Computed values

Compound  System  Functional  Remark  Binding energy against the free atom (positive if bound) [eV]
single Ni atom adsorbed on monolayer WS$_2$  non-reacted adsorption configuration  HSE06+D3(BJ)//r²SCAN+rVV10  the same calculation in r2SCAN+rVV10 missed its lab check; the program warned about an electronic state  2.20
a single Al adatom on α-cristobalite SiO2(101) with 4.9 single silanols per nm²  unreacted with the surface  rev-vdW-DF2  the same calculation in r2SCAN+rVV10 missed its lab check  0.70
single Ru adatom on chlorinated monoclinic HfO2(-111), with 2.3 terminal Cl and 6.9 bridging Cl per nm²  surface reaction allowed  DFT-PBEsol  the same calculation in r2SCAN+rVV10 missed its lab check; may include a change of the surface itself; it reacts with the surface, and a lower structure may well be missing  4.79
Mo adatom on Ag(111)  non-reacted adsorption configuration  DFT-PBEsol  the same calculation in r2SCAN+rVV10 missed its lab check  2.24
a single Ru adatom on Mo(110)  unreacted with the surface  r²SCAN+rVV10  this method missed its lab check  6.21
a single In adatom on Si(111), with one H on each top Si atom  unreacted with the surface  rev-vdW-DF2  the same calculation in r2SCAN+rVV10 missed its lab check  0.79
a single W adatom on β-Si3N4(0001) with 6.0 Si-H and 6.0 NH per nm²  including any reaction with the surface  rev-vdW-DF2  the same calculation in r2SCAN+rVV10 missed its lab check; it reacts with the surface, and a lower structure may well be missing  3.27
a single Rh adatom on bare MgO(100)  unreacted with the surface  HSE06+D3(BJ)//r²SCAN+rVV10  the same calculation in r2SCAN+rVV10 missed its lab check  1.47
single Co adatom on a clean WC(0001) slab terminated by W  non-reacted adsorption configuration  r²SCAN+rVV10  this method missed its lab check  4.44
single Mo adatom on θ-TaN(0001), with a full layer of NH in the places of the next N  non-reacted adsorption configuration  RPBE  the same calculation in r2SCAN+rVV10 missed its lab check; rests on an intact structure that is metastable against reacting with the surface; an idealized termination  2.13
adsorbed Zn monomer on clean α-Al$_2$O$_3$(0001)  non-reacted adsorption configuration  HSE06+D3(BJ)//r²SCAN+rVV10  the same calculation in r2SCAN+rVV10 missed its lab check; the program warned about an electronic state  0.37
isolated Ni adatom on clean β-Mo$_2$N(001)  non-reacted adsorption configuration  DFT-PBEsol  the same calculation in r2SCAN+rVV10 missed its lab check  4.86
Al adatom on Ta(110)  non-reacted adsorption configuration  RPBE  the same calculation in r2SCAN+rVV10 missed its lab check  3.30
a single Cu adatom on bare GaAs(110)  unreacted with the surface  HSE06+D3(BJ)//r²SCAN+rVV10  the same calculation in r2SCAN+rVV10 missed its lab check  2.12
single Zn atom adsorbed on monolayer WSe$_2$  non-reacted adsorption configuration  r²SCAN+rVV10  this method missed its lab check  0.18
a single Ta adatom on Ir(111)  unreacted with the surface  RPBE  the same calculation in r2SCAN+rVV10 missed its lab check  7.45
single Ir adatom on bare bixbyite In2O3(111)  surface reaction allowed  HSE06+D3(BJ)//r²SCAN+rVV10  the same calculation in r2SCAN+rVV10 missed its lab check; it reacts with the surface, and a lower structure may well be missing  4.07
In adatom on Co(0001)  non-reacted adsorption configuration  r²SCAN+rVV10  this method missed its lab check  3.20
Ir adatom on Cu(100)  non-reacted adsorption configuration  r²SCAN+rVV10  this method missed its lab check  5.02
adsorbed Mn monomer on the p(2×2) buckled-dimer phase of clean Ge(100)  surface reaction allowed  HSE06+D3(BJ)//r²SCAN+rVV10  the same calculation in r2SCAN+rVV10 missed its lab check; an atom lies within the surface; it reacts with the surface, and a lower structure may well be missing  2.41
isolated iron atom adsorbed on the graphene basal plane  non-reacted adsorption configuration  r²SCAN+rVV10  this method missed its lab check  0.65
lone W ad-atom directly on AlN(10-10), with no layer in between  non-reacted adsorption configuration  DFT-PBEsol  the same calculation in r2SCAN+rVV10 missed its lab check  3.96
one Mn atom adsorbed on the (111) face of TiN terminated by NH in place of every atom of the next N plane  non-reacted adsorption configuration  RPBE  the same calculation in r2SCAN+rVV10 missed its lab check; an idealized termination  1.54
single Pt adatom on a free monolayer of MoS2, with one top S in 16 missing  non-reacted adsorption configuration  r²SCAN+rVV10  this method missed its lab check  5.81